First-principles data

## a-HfO2 (6.7 OH/nm²), recoil ejection of Hf from the surface, outward normal impulse on the hafnium atom, bound to the surface via 7 oxygen neighbors and recessed 4.27 Å from the highest atom, recoil energy 27.55 eV, one trajectory in a 1.19 nm² cell at 0 K
r2SCAN molecular dynamics results
remark: a learned potential made the glass
θ of ejected HfO3 (from the normal, on clearing the surface): 10 degrees
in-plane centre-of-mass kinetic energy of the HfO3 group as it comes free: 0.12 eV
internal kinetic energy of HfO3 at the moment of escape: 0.95 eV
kinetic energy E_k of the slab as the HfO3 comes free of the surface: 2.84 eV
Δr_max of the slab atoms as the ejected HfO3 comes clear: 1.87 Å

## SiO2(101) (α-cristobalite) with 4.9 single silanols/nm², post-modified with 4.9 HF/nm², recoil ejection of F from the surface, kick along the outward normal to the F atom, which has no covalent bonds to the surface and lies 1.97 Å below the highest atom, 1.63 nm² cell at 0 K, one trajectory after a recoil of 3.608 eV
r2SCAN molecular dynamics results
remark: may be off, as the trajectory didn't conserve energy well
θ of ejected HF (from the normal, on clearing the surface): 13 degrees
in-plane centre-of-mass kinetic energy of the HF group as it comes free: 0.03 eV
internal kinetic energy of HF at the moment of escape: 0.22 eV
kinetic energy E_k of the slab as the HF comes free of the surface: 0.75 eV
Δr_max of the slab atoms as the ejected HF comes clear: 2.54 Å